- Na₂C₂O₅ in P2₁: DFT (r2SCAN) magnetization M 0.00 μ_B/atom
- Gd₂ZnSi₃ in P6₃/mmc: DFT (r2SCAN) magnetization M 0.00 μ_B/atom
- UZrO₅ in C2/c: r2SCAN+rVV10 magnetization M 0.00 μ_B/atom
- MgPtTeO₆ in P312: r2SCAN+rVV10 magnetization M 0.00 μ_B/atom
- Sr₃CoO₄Cl in P4mm: r2SCAN+U magnetization M 0.00 μ_B/atom
- niobium tetraiodide in Cmc2₁: r2SCAN+rVV10 magnetization M 0.00 μ_B/atom
- thallium(III) oxyfluoride in Fddd: DFT-PBE magnetization M 0.00 μ_B/atom
- LaCrTeO₆ in P-31c: r2SCAN+U magnetization M 0.00 μ_B/atom
- Y₄RhSi₃ in C2/m: DFT (r2SCAN) magnetization M 0.10 μ_B/atom
- Bi₂Ge₂Po₂Te₃ in P3m1: r2SCAN+D4 magnetization M 0.00 μ_B/atom
- SrMgSiSe₄ in I-4: DFT-PBE magnetization M 0.00 μ_B/atom
- NbV3O4 in P2: r2SCAN+U (remark: the magnetic order is undecided) magnetization M 0.00 μ_B/atom
- KPdVF6 in R3: r2SCAN+U magnetization M 0.00 μ_B/atom
- RbScInSe₃ in C2/m: hybrid DFT (HSE06) magnetization M 0.00 μ_B/atom
- Ca2ReTcO6 in P-1: DFT (r2SCAN) magnetization M 0.00 μ_B/atom
- PrRu₂B₂ in Fddd: DFT-PBE (remark: 4f moments left out) magnetization M 0.00 μ_B/atom